| Formula | Space group | System | Functional | Remark | Result |
|---|---|---|---|---|---|
| Al₄Pt₄Ba | - | (101)-oriented film, ≈8-Å-thick layer, indices in the ordered crystal's lattice basis | GGA-PBEsol | doubtful | mean density of states in a window of roughly ±0.2 eV centred on EF 0.412 states/eV per atom |
| Ag₂PtY | No. 139 | Cu substitutional on Ag, 1/18 substitution | GGA-PBEsol | - | mean density of states in a window of roughly ±0.4 eV centred on EF 0.297 states/eV per atom |
| Ga₅In₃Se₄S₄ | No. 6 | 2D sheet, layer count 2 | PBEsol+D3 | - | calculated Eg^dir 1.475 eV |
| ZrHfN₂O | No. 107 | - | HSE | - | cell volume per atom 17.5 Å³/atom |
| Mo₅V₃N₈ | No. 10 | neutral vanadium vacancy defect (site 1 of 2), vs. pure elements, 32 atoms/cell | r²SCAN | - | ΔEf 1.62 eV |
| AlNaFr₂Cl₆ | No. 225 | Pb substitutional on Na, 1/4 substitution | BEEF-vdW | - | net spin magnetisation per cell 0.998 μB; maximum site-projected spin moment 0.257 μB |
| Sc4Zr5 | I4/mmm | (101) surface, 8.1 Å film | GGA-PBEsol | - | mean density of states in a window of roughly ±0.2 eV centred on EF 1.385 states/eV per atom |
| Pt₂ZrS₃Se₃ | No. 156 | Cl substitutional on Se (site 2 of 3), 1/12 substitution | BEEF-vdW | doubtful: it relaxed to a cell whose proportions differ from the given one's by over 8% | calculated max. energy gap near EF 0.325 eV; calculated energy separation between the highest filled and lowest empty states 0.000 eV |
| Sn₂CaO₄ | No. 74 | Ga substitutional on Sn (6-fold site), 1/8 substitution | r²SCAN | - | energy of substitution 0.20 eV |
| Sn₃La₄ | No. 220 | neutral La vacancy defect, 28-atom host supercell | HISS | - | mean density of states in a window of roughly ±0.4 eV centred on EF 0.493 states/eV per atom |
| SrAuBi | P63mc | (11-20) surface, 7.2 Å film | HSE | - | ionization potential 3.85 eV |
| tetragonal YC₂ | - | Se substitutional on C, 1/16 substitution | HISS | - | mean density of states in a window of roughly ±0.4 eV centred on EF 0.189 states/eV per atom |
| LaV6Sn6 | P6/mmm | (10-11) surface, 4.2 Å film | GGA-PBEsol | - | mean distance to the closest neighbouring atom 2.556 Å; z_max − z_min of the slab's atomic positions 3.353 Å; shortest interatomic distance 2.261 Å |
| Hf2TiNi2 | Immm | (001) surface, 4.2 Å film | vdW-DF3-opt2 | - | work function Φ 3.62 eV |
| AlCuPt₂ | No. 123 | In substitutional on Cu, 1/8 substitution | HSE | - | mean density of states in a window of roughly ±0.4 eV centred on EF 0.177 states/eV per atom |
| GaCu₂PdSc₄ | No. 166 | (10-10) facet, slab thickness = 5.3 Å | HISS | - | mean density of states in a window of roughly ±0.2 eV centred on EF 0.618 states/eV per atom |